DFT results

C2P4O4S4F4 in P2/c was studied in r2SCAN+rVV10, where its C–F nearest-neighbor distance equals 1.35 angstrom, its P–O nearest-neighbor distance equals 1.62 angstrom and its P–S nearest-neighbor distance equals 1.87 angstrom. Within r2SCAN+rVV10, Ba6As2ON in P21/c is found to have an average net Bader charge per Ba atom of 1.21 e, an average net Bader charge per As atom of -1.94 e, an average net Bader charge per O atom of -1.49 e and an average net Bader charge per N atom of -1.86 e.